First-principles data

Al_Y–N_O in cubic Y2O3 (charge +2, spin 1/2, on the Y site with 6 O at a mean 2.28 Å, about C1 symmetry, nucleus: Y with 6 O at 2.19 to 2.44 Å, 3.35 Å from the atom with the most spin) was studied in PBEsol on HSE06 geometries (remark: the isotropic part lacks core polarization), where its isotropic ⁸⁹Y hyperfine coupling a equals -7.27 MHz and its axial ⁸⁹Y hyperfine coupling b (A∥ = a + 2b) equals -1.04 MHz.